First-principles data

Compound & Space group & Functional & Enthalpy of formation [eV atom⁻¹] \\
\hline
orthorhombic intermetallic La8In2Ga & Immm & r²SCAN & -0.36 \\
Ca3NiSb3 & C2/m & r2SCAN+rVV10 & -0.88 \\